Computed values

When rhombohedral MgAlInSnO6 (space group R3) is calculated with r²SCAN+rVV10, the theoretical energy band gap is 3.3 eV. We ran r²SCAN on monoclinic Ge2SnSSe2 (space group C2) (C2 ordered phase, 56% dissimilar pairs) and found that its E − E(Imm2 ordering) is -5.056 meV atom⁻¹.